Simulation summary

PrGaO3 (#167); Boltzmann equation in the hybrid HSE06; share of the lattice thermal conductivity that is tunnelling between modes at 300 K by the Boltzmann equation in HSE06 20.87 %; ratio of the best direction's lattice thermal conductivity to the worst's at 300 K by the Boltzmann equation in HSE06 1.03; lattice thermal conductivity in its worst direction at 300 K by the Boltzmann equation in HSE06 2.82 W/(m K); mean width of the phonons, as a share of their frequency, at 300 K by the Boltzmann equation in HSE06 6.81 %; mean lattice thermal conductivity at 300 K by the Boltzmann equation in HSE06 2.85 W/(m K); mean lattice thermal conductivity in HSE06 at 300 K in grains of 20 nm 2.2 W/(m K)
BaPbTeO6 (#149); Boltzmann equation in the hybrid HSE06; share of the lattice thermal conductivity that is tunnelling between modes at 300 K by the Boltzmann equation in HSE06 2.72 %; ratio of the best direction's lattice thermal conductivity to the worst's at 300 K by the Boltzmann equation in HSE06 1.80; lattice thermal conductivity in its worst direction at 300 K by the Boltzmann equation in HSE06 2.84 W/(m K); mean width of the phonons, as a share of their frequency, in HSE06 at 300 K 1.6 %; mean lattice thermal conductivity in HSE06 at 300 K 4.36 W/(m K)
Mg2ZnO3 (#164); Boltzmann equation in the hybrid HSE06; share of the lattice thermal conductivity that is tunnelling between modes at 300 K by the Boltzmann equation in HSE06 4.19 %; ratio of the best direction's lattice thermal conductivity to the worst's at 300 K by the Boltzmann equation in HSE06 1.57; lattice thermal conductivity in its worst direction at 300 K by the Boltzmann equation in HSE06 8.76 W/(m K); mean width of the phonons, as a share of their frequency, at 300 K by the Boltzmann equation in HSE06 2.01 %; mean lattice thermal conductivity in HSE06 at 300 K 12.1 W/(m K)
ordered In0.5Ga0.5N (#26); Boltzmann equation in the hybrid HSE06; share of the lattice thermal conductivity that is tunnelling between modes at 300 K by the Boltzmann equation in HSE06 0.09 %; ratio of the best direction's lattice thermal conductivity to the worst's at 300 K by the Boltzmann equation in HSE06 1.37; lattice thermal conductivity in its worst direction at 300 K by the Boltzmann equation in HSE06 67.85 W/(m K); mean width of the phonons, as a share of their frequency, at 300 K by the Boltzmann equation in HSE06 0.27 %; mean lattice thermal conductivity in HSE06 at 300 K 78.6 W/(m K)